Simulation summary

optB88-vdW predicts that half-Heusler YPtBi (+2% uniaxial strain along [111], other dimensions held) has a strain energy Es of 4.551 meV per atom and a uniaxial stress σ (positive in tension) of 2.761 GPa.